Within PET-OMat-S (machine-learned potential), the point defect Fe_{Sb} in rhombohedral antimony (site fraction 1/32) is found to have a substitution energy of 1.71 eV.